Computed values

Compound & Space group & Case & Theory & Result \\
\hline
monoclinic ordered Sn₀.₅Ge₀.₅Te₀.₂₅Se₀.₇₅ & Cm, monoclinic & - & HSE & average volume per atom 27 Å³/atom \\
tetragonal ordered Cs₀.₂₅Rb₀.₂₅K₀.₅NaSe & I4mm, tetragonal & - & vdW-DF3-opt2 & formation energy from the elements -1.1 eV atom⁻¹ \\
tetragonal In₃S₄ & I4₁/amd, tetragonal & substitutional Cr impurity at the In site (6-fold site), site fraction 1/12 & N12 & DOS within ~0.4 eV of EF 0.248 states/eV per atom; spin polarization near EF -25.42 %; total spin moment ms of the cell 2.335 μ_B; maximum atom-resolved spin moment 2.316 μ_B \\
Ba2SrAg6 & P-31m & neutral Ag vacancy, 27-atom cell, from the pure elements & r²SCAN & ΔEf 0.6 eV \\